LDA predicts that Te-I has a lowest zone-center optical phonon frequency (negative if imaginary) of 78.22 cm^-1.

PET-OMat-S (machine-learned potential) predicts that trigonal TaNbC (space group No. 164) (under biaxial strain of +1.5% in the (11-20) plane, other dimensions fixed) has a lowest zone-center optical phonon frequency (negative if imaginary) of 51.59 cm^-1.

MACE-MPA-0 (machine-learned potential) predicts that trigonal GaAl2B3As6 (space group No. 156) has a lowest zone-center optical phonon frequency (negative if imaginary) of 41.46 cm^-1.

PBEsol predicts that orthorhombic SiSn (space group No. 69) (under biaxial strain of -3.6% in the (010) plane, other dimensions fixed) has a lowest zone-center optical phonon frequency (negative if imaginary) of 32.35 cm^-1.

PBEsol gives tetragonal TaIrCo2 (space group No. 123) a lowest zone-center optical phonon frequency (negative if imaginary) of 127.6 cm^-1.

PET-MAD-S 1.6 (machine-learned potential) predicts that a 2D slab of RuOCl2 (under an in-plane biaxial strain of -1%) has a lowest zone-center optical phonon frequency (negative if imaginary) of 134.6 cm^-1.

PBEsol predicts that rhombohedral Zr3Ge3N8 (space group No. 166) has a lowest zone-center optical phonon frequency (negative if imaginary) of 91.56 cm^-1, an average high-frequency dielectric constant of 9.384 and a directionally averaged long-wavelength refractive index of 3.063.

PET-MAD-S 1.6 (machine-learned potential) gives GaAlPSb (space group P3m1) a lowest zone-center optical phonon frequency (negative if imaginary) of 61.41 cm^-1.

PBEsol+D3(BJ) gives rhombohedral Al2AsSb (space group No. 160) a lowest zone-center optical phonon frequency (negative if imaginary) of 53.08 cm^-1.

r2SCAN gives BCT-ZnO (under biaxial strain of +3% in the (001) plane, other dimensions fixed) a lowest zone-center optical phonon frequency (negative if imaginary) of 77.50 cm^-1.

PBEsol predicts that tetragonal AgTa2Sb3 (space group No. 115) has a lowest zone-center optical phonon frequency (negative if imaginary) of 85.83 cm^-1.

EAM (force field) gives monoclinic TaMoCo3Ni3 (space group No. 6) a lowest zone-center optical phonon frequency (negative if imaginary) of 64.16 cm^-1.